Calculated properties

Task: estimate the binary-encounter-Bethe (BEB) theory on G0W0 levels//ωB97X-D3(BJ) result for gaseous Bi(SH)3 (name: tris(sulfanyl)bismuth) (remark: not checked against measurements).
Answer: electron energy at the peak of the ionization cross section 56 eV

Q: What does binary-encounter-Bethe (BEB) theory on G0W0 levels//ωB97X-D3(BJ) give for gaseous P(NEtMe)2(OH) (name: bis(ethylmethylamino)(hydroxy)phosphine) (remark: not checked against measurements)?
A: The electron energy at the peak of the ionization cross section is 74 eV.

Task: estimate the binary-encounter-Bethe (BEB) theory on G0W0 levels//ωB97X-D3(BJ) result for gaseous GaH2(OH) (name: dihydrido(hydroxo)gallium) (remark: not checked against measurements).
Answer: electron energy at the peak of the ionization cross section 86 eV

Q: What does binary-encounter-Bethe (BEB) theory on G0W0 levels//ωB97X-D3(BJ) give for gaseous c-C4H7F (name: fluorocyclobutane) (remark: not checked against measurements)?
A: The electron energy at the peak of the ionization cross section is 83 eV.

Task: estimate the binary-encounter-Bethe (BEB) theory on G0W0 levels//ωB97X-D3(BJ) result for gaseous SiMe2(iBu) (name: isobutyldimethylsilicon) (remark: not checked against measurements).
Answer: electron energy at the peak of the ionization cross section 68 eV

Task: estimate the binary-encounter-Bethe (BEB) theory on G0W0 levels//ωB97X-D3(BJ) result for gaseous BCl2(OH2) (name: aquadichloroboron) (remark: not checked against measurements).
Answer: electron energy at the peak of the ionization cross section 70 eV

Task: estimate the binary-encounter-Bethe (BEB) theory on G0W0 levels//ωB97X-D3(BJ) result for gaseous NClBr2 (name: dibromochloroamine) (remark: not checked against measurements).
Answer: electron energy at the peak of the ionization cross section 66 eV

Q: What does binary-encounter-Bethe (BEB) theory on G0W0 levels//ωB97X-D3(BJ) give for gaseous ZnMe(NiPr2) (name: (diisopropylamido)(methyl)zinc) (remark: not checked against measurements)?
A: The electron energy at the peak of the ionization cross section is 77 eV.

Q: What does binary-encounter-Bethe (BEB) theory on G0W0 levels//ωB97X-D3(BJ) give for gaseous AlCl2(OH) (name: dichloro(hydroxo)aluminium) (remark: not checked against measurements)?
A: The electron energy at the peak of the ionization cross section is 73 eV.

Q: What does binary-encounter-Bethe (BEB) theory on G0W0 levels//ωB97X-D3(BJ) give for gaseous SiMe3(NC4H8) (name: trimethyl(pyrrolidino)silane) (remark: not checked against measurements)?
A: The electron energy at the peak of the ionization cross section is 71 eV.

Task: estimate the binary-encounter-Bethe (BEB) theory on G0W0 levels//ωB97X-D3(BJ) result for gaseous BeF (name: beryllium monofluoride) (remark: not checked against measurements).
Answer: electron energy at the peak of the ionization cross section 80 eV

Task: estimate the binary-encounter-Bethe (BEB) theory on Hartree-Fock orbitals with an ωB97M-V threshold result for gaseous SeMe(NHtBu) (name: (tert-butylamido)(methyl)selenium) (remark: not checked against measurements).
Answer: electron energy at the peak of the ionization cross section 72 eV

Task: estimate the binary-encounter-Bethe (BEB) theory on G0W0 levels//ωB97X-D3(BJ) result for gaseous SnMe3(NC4H8) (name: trimethyl(pyrrolidino)tin) (remark: not checked against measurements).
Answer: electron energy at the peak of the ionization cross section 69 eV

Q: What does binary-encounter-Bethe (BEB) theory on G0W0 levels//ωB97X-D3(BJ) give for gaseous CClI3 (name: chlorotriiodomethane) (remark: not checked against measurements)?
A: The electron energy at the peak of the ionization cross section is 57 eV.

Task: estimate the binary-encounter-Bethe (BEB) theory on G0W0 levels//ωB97X-D3(BJ) result for gaseous In(OH2) (name: aquaindium) (remark: not checked against measurements).
Answer: electron energy at the peak of the ionization cross section 60 eV

Task: estimate the binary-encounter-Bethe (BEB) theory on G0W0 levels//ωB97X-D3(BJ) result for gaseous GaEt2 (name: diethylgallium) (remark: not checked against measurements).
Answer: electron energy at the peak of the ionization cross section 70 eV